Computed values

crystal; system; theory; remark; surface stress along the 4.30 Å cell edge (tensile positive) [N/m]; surface stress in the in-plane direction orthogonal to the 4.30 Å edge of the surface cell (positive values tensile) [N/m]
a free-standing (001) film of 6 cation layers cut from α-PbO2-type (Pbcn) GeO2; indexed on a 4.3 × 5.3 × 4.8 Å cell, bare; r2SCAN+rVV10; not checked against measurements; -0.80; -5.67